Computed values

Within DFT-r2SCAN, Zn2Pd9Mn in P4/mmm is found to have a log-log slope of magnetic moment versus volume of 0.44 and a bulk modulus B of 167 GPa.
CuAc4O7 in C2/m was studied in r2SCAN+U, where its n(O 2p) per atom summed over filled states equals 4.7 and its O 2p-band center vs. VBM (occupied states) equals -1.73 eV.
Within DFT-r2SCAN, NpSc3Li4Se8 in R-3m is found to have an absolute local spin moment on Np including SOC of 3.45 μB.
Ga2IrRhSr in I-4m2 was studied in DFT-r2SCAN (remark: metallic, and in good metals electrons carry most of the heat), where its ratio of bulk to shear moduli (K/G) equals 1.87, its longitudinal elastic wave velocity (v_l) equals 4.14 km/s, its transverse speed of sound equals 2.31 km/s, its mean sound speed equals 2.57 km/s, its Θ_D equals 286 K and its lower limit of lattice thermal conductivity equals 0.68 W/m-K.
Within r2SCAN+rVV10, Tl6MgI2Br6 in Fm-3m is found to have a VB1–VB2 splitting of 0.00 eV.
Within DFT-r2SCAN, Ni2Ca3P3 in Cmcm is found to have a mean atomic volume of 18.5 Å3/atom.
Within DFT-r2SCAN, Ba2PdAu in Fm-3m is found to have a real part ε_1 of the complex permittivity for 633 nm light of 8.3 and an absorptive part ε_2 of the complex permittivity for 633 nm light of 18.
Within DFT-r2SCAN, Ag7Te6F31 in P1 is found to have a ΔH_f of -1.92 eV/atom.
Al3AgMg in P-1 was studied in DFT-r2SCAN, where its R(450 nm) equals 81 %, its R(550 nm) equals 80 %, its R(633 nm) equals 80 % and its R(650 nm) equals 80 %.
Cr2(PO4)3 in R-3c was studied in r2SCAN+U, where its n(Cr 3d) per atom summed over filled states equals 3.9, its mean energy of the filled chromium 3d states measured from the Fermi level equals -3.60 eV, its n(P 3p) per atom summed over filled states equals 1.0, its mean energy of the filled phosphorus 3p states measured from the Fermi level equals -5.54 eV, its n(O 2p) per atom summed over filled states equals 4.9 and its mean energy of the filled oxygen 2p states measured from the Fermi level equals -3.41 eV.
Co3Se8 in R-3 was studied in DFT-r2SCAN, where its log-log slope of magnetic moment versus volume equals 2.99 and its bulk modulus B equals 80.8 GPa.
Ru4NbTi3 in Pmmm was studied in DFT-r2SCAN, where its average Bader volume per Ti atom equals 9.2 Å^3, its average Bader volume per Nb atom equals 12.9 Å^3 and its average Bader volume per Ru atom equals 19.4 Å^3.